Calculated properties

| Formula | Space group | Case | Functional | net magnetic moment of the vacancy supercell relative to the pristine supercell [μ_B] |
|---|---|---|---|---|
| tetragonal Li$_{5}$GaAs$_{2}$S | I-4m2 | V$_{\mathrm{S}}^{0}$ | r2SCAN+rVV10 | 0.00 |
| Zn20Si20AsN39 | P1 | neutral Zn vacancy | r²SCAN | 0.00 |
| monoclinic Li$_{7}$BiSe$_{2}$ | C2/m | V$_{\mathrm{Se}}^{0}$ | r²SCAN | 0.00 |
| tetragonal ScTi$_{2}$Ni$_{4}$Pd$_{5}$ | P4/mmm | V$_{\mathrm{Ti}}^{0}$ | r²SCAN | 2.18 |
| Sc5Bi4Te | I4/m | neutral Te vacancy | r2SCAN+rVV10 | 0.00 |
| rhombohedral MnHfO$_{3}$ | R-3 | V$_{\mathrm{O}}^{0}$ | r2SCAN+U | 0.00 |
| orthorhombic PbAl$_{2}$O$_{4}$ | Ama2 | V$_{\mathrm{O}}^{0}$ | r²SCAN | 0.00 |
| tetragonal HfNiPd | P4/nmm | V$_{\mathrm{Ni}}^{0}$ | r²SCAN | 0.00 |
| rhombohedral Y$_{4}$AgGe$_{2}$Si$_{3}$ | R-3m | V$_{\mathrm{Y}}^{0}$ | r²SCAN | 0.00 |
| monoclinic NaBaLaWO$_{6}$ | P2$_{1}$ | V$_{\mathrm{O}}^{0}$ | r2SCAN+U | 2 |
| monoclinic LiBTeO$_{5}$ | P2$_{1}$/c | V$_{\mathrm{O}}^{0}$ | r²SCAN | 0.00 |
| triclinic Bi$_{8}$As$_{8}$O$_{23}$ | P1 | V$_{\mathrm{Bi}}^{0}$ | r2SCAN+rVV10 | 1 |
| CaRh3Te6 | P-31m | neutral Ca vacancy | r²SCAN | 0.00 |
| VB2O4 | C2/c | neutral V vacancy | r2SCAN+U | 1.01 |
| tetragonal B$_{9}$C$_{3}$N$_{8}$ | P-4m2 | V$_{\mathrm{N}}^{0}$ | r²SCAN | 0.00 |
| rhombohedral La$_{2}$Cu$_{6}$Ti$_{7}$TaO$_{24}$ | R-3 | V$_{\mathrm{O}}^{0}$ | r²SCAN | -2 |